Calculated properties

Formula & Case & Method & Remark & Core-level Si 2p binding-energy shift (relative to the same atom without the defect) [eV] \\
\hline
SiO2 on 4H-SiC(1-100) & Si atom (bonded to 3 O at 1.59 to 1.91 Å and 1 C at 1.87 Å; 2.7 Å from the defect's centre; 0.7 Å into the amorphous SiO2 from the interface) at an O vacancy (charge +2; 0.3 Å into the amorphous SiO2 from the interface) in a stack & HSE06 ΔSCF & atoms' shifts narrowly missed their lab check; one small model of the interface; the frozen core made Si's shifts 12% too large in test molecules & 1.93 \\
Si(110)–SiO₂ interface & Si atom (bonded to 1 H at 1.48 Å, 1 O at 1.76 Å and 2 Si at 2.33 to 2.34 Å; bonded to the added H; 0.9 Å into the Si from the interface) at interstitial H (charge +1; 0.1 Å into the amorphous SiO2 from the interface) in a stack & HSE06 ΔSCF & atoms' shifts narrowly missed their lab check; one small model of the interface; atoms move off their sites; the frozen core made Si's shifts 12% too large in test molecules & 0.97 \\